Simulation summary

Re on Al's site in wurtzite AlN (P63mc) (neutral) was studied in PBEsol, where its nearest-neighbor Re–N distance (3 N atoms) equals 1.99 angstrom, its stretching force constant between rhenium and each of its 3 nearest nitrogen atoms equals 17.7 eV/Å², its interatomic distance r(Re–N) to the 4th closest N atom equals 2.22 angstrom and its spring constant along the line from rhenium to the 4th closest nitrogen atom equals 5.7 eV/Å².